First-principles data

We ran r²SCAN+rVV10 on PtIrBr7 (space group P-1) and found that its calculated E$_{g}$ (direct) is 1.22 eV. We ran SCAN on cubic La$_{3}$AlO (space group Pm$\bar{3}$m, cubic) and found that its D$_{calc}$ is 6.01 g/cm3 and its total density of states (TDOS) at E$_{F}$ is 0.48 per eV per atom. When orthorhombic Mn$_{2}$GeTaSe$_{6}$ (space group Pnma, orthorhombic) is calculated with r²SCAN+rVV10, the E$_{f}$ is -0.69 eV atom⁻¹. We ran r2SCAN meta-GGA on trigonal Nb$_{5}$N$_{2}$ (space group P312, trigonal) and found that its E$_{f}$ is -0.87 eV atom⁻¹. When the (210) surface plane of monoclinic TiNb$_{2}$MoAs$_{4}$ (space group Pm, monoclinic) is calculated with r2SCAN meta-GGA, the surface formation energy is 1.47 J m⁻². When CaY2Po4 (space group C2/m) is calculated with the RPA on the volume (on r²SCAN's orbitals), the V$_{RPA}$ is 36.26 Å^3/atom. When orthorhombic FeSc$_{2}$RuTe$_{6}$ (space group Pmn2$_{1}$, orthorhombic) is calculated with r²SCAN+rVV10, the largest site-resolved magnetic moment is 3.21 μ_B, the magnetization is 0.00 T, the abs((N_↑ − N_↓)/(N_↑ + N_↓)) at E$_{F}$ is 0.00 % and the energy change from FM to the most stable non-FM ordering is -43 meV per magnetic atom. When tetragonal La$_{4}$Ni$_{2}$Ru (space group I$\bar{4}$2d, tetragonal) is calculated with r2SCAN meta-GGA, the D$_{calc}$ is 7.29 g/cm3, the formation energy with respect to competing phases is 43 meV/atom, the cohesive energy of the solid is 4.72 eV atom⁻¹ and the total density of states (TDOS) at E$_{F}$ is 0.30 per eV per atom. We ran r²SCAN+rVV10 on monoclinic CrFe$_{3}$As$_{3}$ (space group C2/m, monoclinic) and found that its net magnetic moment μ is 1.56 μB per atom. We ran r2SCAN meta-GGA on hexagonal BaBe$_{3}$O$_{4}$ (space group P$\bar{6}$2c, hexagonal) and found that its compression modulus is 144 GPa. When tetragonal AuGeSe$_{3}$ (space group P4/nmm, tetragonal) is calculated with r²SCAN+rVV10, the cell volume per atom is 20.9 Å^3/atom. When Bi2Sb2Te3 (space group R-3m) is calculated with rev-vdW-DF2, the D$_{calc}$ is 7.35 g/cm3, the formation energy with respect to competing phases is 5 meV/atom and the total density of states (TDOS) at E$_{F}$ is 0.02 per eV per atom.